First-principles data

DFT (PBE) gives a (11-20) slab of hexagonal Al2CO in P-6m2 (5.2 Å film) a calculated bandgap of 1.74 eV.

HSE06 hybrid DFT predicts that tetragonal CaSrPCl in P4/mmm has a calculated bandgap of 0.91 eV.

In experiments on Hf0.5Ti0.5O2 (orthorhombic, Pbcn), the optical gap is 3.42 eV (nanostructure, nanocrystalline sputtered film, allowed indirect transition, optical transmission). DFT (PBEsol) predicts that monoclinic ordered Hf0.5Ti0.5O2 in P2_1/m has a calculated bandgap of 3.51 eV.

RPBE gives SnGe2N4 in P21/m a calculated bandgap of 1.25 eV.